GGA-PBE run on M'-lutetium tantalate, (010) face, 5.4 Å thick (remark: doubtful: it includes the strain energy of another functional's geometry) finished: surface energy γ = 0.51 J m⁻²
DFT-LDA run on VCoSi in F-43m, (110) face, 11.5 Å thick (remark: doubtful: it includes the strain energy of another functional's geometry) finished: surface energy γ = 3.16 J m⁻²
GGA-PBE run on NbTiN2 in P3m1, (11-20) face, 6.4 Å thick finished: surface energy γ = 1.29 J m⁻²
DFT-LDA run on double perovskite Cs2AgInF6 in Fm-3m, (110) face, 12.7 Å thick (remark: doubtful: it includes the strain energy of another functional's geometry) finished: surface energy γ = 0.44 J m⁻²